First-principles data

TiRu₂RhAl₂ [No. 10] / vdW-DF-cx / mean density of states in a window of roughly ±0.4 eV centred on EF 0.459 states/eV per atom
AgAlSeTe [No. 24] / r2SCAN meta-GGA / enthalpy of formation -0.6 eV/atom
NiPtCu8 [P4/m], -0.8% biaxial strain in the (001) plane / GGA-PBEsol / average volume per atom 12 Å^3/atom
Mg2ZnN2 [C2/m] / optB88-vdW (remark: doubtful) / directionally averaged hole effective mass (harmonic mean) 0.342 m₀
NaLiTeO₄ [No. 82], uniaxial strain ε = +1.6% along [110] / HSE06 hybrid DFT / density 3.170 g cm⁻³ / average nearest-neighbor distance 1.915 Å / d_min(Te–first shell) 1.811 Å / maximum first-shell Te–neighbour separation r_max 1.811 Å / average Poisson strain -0.677 %
Cd7ZnTe8 [P3m1] / GGA-PBEsol / lowest optical-branch frequency at the BZ center (negative for an imaginary mode) 14.74 cm-1
CoAg₃C₆P₆ [No. 162] / r2SCAN meta-GGA / computed minimum direct band gap 1.818 eV
Fe₂Pd₂Al [No. 166], lattice fixed to that of Fe₂Co₂Al / r2SCAN+rVV10 / mean density of states in a window of roughly ±0.2 eV centred on EF 0.589 states/eV per atom / near-EF spin polarization -48.72 % / max. atomic spin moment ms 2.735 Bohr magnetons
Ga2AlBN4 [P-42m] / DSH / computed minimum direct band gap 4.708 eV
In₃B₂NP₄ [No. 160] / PBEsol+D3(BJ) / computed E_gap 0.0 eV
Hf₃NbN₄ [No. 187] / GGA-PBEsol / bulk modulus K 292 GPa
rhombohedral aluminum carbide / PET-OMAD-S (machine-learned potential) / orientation-averaged phonon thermal conductivity at 300 K 22.17 W/(m·K) / lattice thermal conductivity perpendicular to the c axis at 300 K 23.77 W/(m·K) / κL,c(300 K) 18.97 W/(m·K) / lattice thermal conductivity (κxx + κyy + κzz)/3 at 300 K with one isotope per element 22.21 W/(m·K)
TaTiVN₃ [No. 174] / r2SCAN+SOC / mean density of states in a window of roughly ±0.2 eV centred on EF 0.241 states/eV per atom
CuAg₃Si₂Se₆ [No. 1], under 0.5 GPa pressure / DFT-LDA / computed E_gap 0.4 eV
Au₂MgSiSe₂Te₂ [No. 5], lattice fixed to that of Au₂CdSiSe₂Te₂ / B3LYP / computed E_gap 1.9 eV
γ-germanium nitride, under 2.5 GPa pressure / B1WC / computed minimum direct band gap 3.436 eV